Calculated properties

Compound, System, Theory, Remark, Result
Zr diffusion along the coincidence interface of Cu(111) with Ru(0001), "matched at 13:12 surface cells, rotated by 16.1°, Ru strained by -2.7% and -2.7%", PBEsol, the same calculation in r2SCAN missed its lab check; an idealized interface, energy of Zr in the substitutional position above its ground-state configuration there 0.00 eV; energy of the Zr–vacancy complex on Cu sites above the most stable Zr configuration there 0.63 eV
Zr diffusion along the Σ5 (210)[001] symmetric tilt grain boundary in fcc Al, -, RPBE, the same calculation in r2SCAN missed its lab check, energy of Zr in the substitutional position above its ground-state configuration there 0.00 eV; energy of the Zr–vacancy complex on Al sites above the most stable Zr configuration there 0.39 eV; Zr interstitial(cy) energy relative to the Zr ground-state configuration there 0.16 eV